Simulation summary

Compound  System  Functional  Remark  Initial-state chemical shift of the O 1s binding energy from its mean in the defect-free film [eV]  Defect-induced initial-state shift in the O 1s binding energy of the same atom [eV]
amorphous InGaZnO4  O atom (bonded to 1 In, 1 Ga and 1 Zn; 3.73 Å from the defect) at interstitial H (charge +1; as a hydroxyl; nearest metals Ga at 2.4 Å, Zn at 2.4 Å, Zn at 2.5 Å, Zn at 2.8 Å and Ga at 2.9 Å)  r2SCAN meta-GGA  not checked against measurements; a learned potential made the glass; without the cell's charged background, about 0.2 eV higher per unit of positive charge; with the core hole its sign may differ  -0.10  0.10